Within r²SCAN, an O atom (bonded to 1 In, 1 Ga and 2 Zn; 3.07 Å from the defect) at an O vacancy (charge +2; the missing O was bonded to 3 In; nearest metals In at 2.1 Å, In at 2.2 Å, In at 2.2 Å, Zn at 3.0 Å and In at 3.2 Å) in InGaZnO4 (amorphous) (remark: not checked against measurements; a learned potential made the glass; without the cell's charged background, about 0.2 eV higher per unit of positive charge; with the core hole its sign may differ) is found to have an initial-state O 1s binding-energy shift (relative to its element's mean in the defect-free film) of 0.30 eV and an initial-state O 1s binding-energy shift (relative to the same atom without the defect) of -0.09 eV.